When the (100) surface of Nb2Rh (I4/mcm) (12.4 Å film) is calculated with GGA-PBEsol, the density of states within about 0.2 eV of the Fermi level is 1.073 states/eV per atom.
When La5As4Bi (110) (I4/mmm, no. 139) (12.4 Å slab) is calculated with GGA-PBEsol, the density of states within about 0.2 eV of the Fermi level is 0.092 states/eV per atom.
When Mg2YCu2Ge2 (11-20) (R-3m, no. 166) (10.5 Å slab) is calculated with HSE06, the density of states within about 0.2 eV of the Fermi level is 0.207 states/eV per atom.
When Ta2Mo (P-3m1, no. 164) is calculated with r²SCAN+SOC, the density of states within about 0.2 eV of the Fermi level is 0.975 states/eV per atom.
We ran HSE06 on Au4Si (C222_1, no. 20) and found that its density of states within about 0.2 eV of the Fermi level is 0.085 states/eV per atom.
When Ta4Ir (100) (I4/m, no. 87) (10.7 Å slab) is calculated with r²SCAN, the density of states within about 0.2 eV of the Fermi level is 0.902 states/eV per atom.
We ran SCAN+rVV10 on ZrCrB (001) (P4/nmm, no. 129) (6.7 Å slab) and found that its density of states within about 0.2 eV of the Fermi level is 0.784 states/eV per atom.
When CaAu3Sn3 (110) (P2_1/m, no. 11) (8.0 Å slab) is calculated with r²SCAN, the density of states within about 0.2 eV of the Fermi level is 0.333 states/eV per atom.
When ZrPtZn2 (110) (F-43m, no. 216) (8.9 Å slab) is calculated with v2-sregTM, the density of states within about 0.2 eV of the Fermi level is 0.755 states/eV per atom.
When the (100) surface of Ca5Ag (C2/m) (12.1 Å film) is calculated with GGA-PBEsol (remark: doubtful), the density of states within about 0.2 eV of the Fermi level is 1.277 states/eV per atom.
When the (0001) surface of Sc4Co2Au (R-3m) (14.2 Å film) is calculated with WC, the density of states within about 0.2 eV of the Fermi level is 0.682 states/eV per atom.
We ran GGA-PBEsol on the (001) surface of CaRhSn2 (Cmcm) (3.7 Å film) and found that its density of states within about 0.2 eV of the Fermi level is 1.084 states/eV per atom.
We ran GGA-PBEsol on the (10-10) surface of Al (R-3m) (10.7 Å film) and found that its density of states within about 0.2 eV of the Fermi level is 0.448 states/eV per atom.
We ran GGA-PBEsol on In4Bi (C2/m, no. 12) and found that its density of states within about 0.2 eV of the Fermi level is 0.462 states/eV per atom.
When TiW2Mn (100) (P4/nmm, no. 129) (4.3 Å slab) is calculated with r²SCAN (remark: doubtful), the density of states within about 0.2 eV of the Fermi level is 1.004 states/eV per atom, the spin polarisation near the Fermi level is -30.04 % and the largest spin moment on one atom is 3.376 μB.
When Ir3Ni (Pmmm, no. 47) is calculated with HSEsol, the density of states within about 0.2 eV of the Fermi level is 0.829 states/eV per atom and the mean Fermi velocity is 4.630 10⁵ m/s.
When the (100) surface of SrCrNiP2 (I-4m2) (3.8 Å film) is calculated with optB86b-vdW+SOC, the density of states within about 0.2 eV of the Fermi level is 0.503 states/eV per atom, the largest spin moment on one atom is 2.276 μB and the largest orbital moment on one atom, in size is 0.021 μB.
When the (110) surface of NbWMo3 (I4mm) (8.9 Å film) is calculated with r²SCAN+SOC, the density of states within about 0.2 eV of the Fermi level is 0.735 states/eV per atom.
When Au7Ag2In2 (110) (C2/m, no. 12) (6.2 Å slab) is calculated with r²SCAN (remark: doubtful: the cells may differ in a second way, such as a distortion that only some of them made, so their differences needn't come from the stated change), the density of states within about 0.2 eV of the Fermi level is 0.342 states/eV per atom.
We ran r²SCAN+D3(BJ) on HfZr3NbN5 (I4mm) (remark: doubtful) and found that its density of states within about 0.2 eV of the Fermi level is 0.333 states/eV per atom.
When the (100) surface of SrMgPdGe2 (I-4m2) (6.4 Å film) is calculated with GGA-PBEsol (remark: doubtful), the density of states within about 0.2 eV of the Fermi level is 0.554 states/eV per atom.
We ran PBEsol+SOC on EuCuOSe (100) (P4/nmm, no. 129) (3.9 Å slab) and found that its density of states within about 0.2 eV of the Fermi level is 1.210 states/eV per atom, its largest spin moment on one atom is 6.179 μB and its largest orbital moment on one atom, in size is 1.135 μB.
When a (110) surface slab of Ba2MgAu (approximately 8 Å thick, indexed in the ordered unit cell, with Ni on the outermost Au sites) is calculated with rev-vdW-DF2, the density of states within about 0.2 eV of the Fermi level is 1.064 states/eV per atom.
We ran GGA-PBEsol on the (110) surface of Ti5Ru4Ga (P4/mmm) (4.3 Å film) and found that its density of states within about 0.2 eV of the Fermi level is 0.898 states/eV per atom.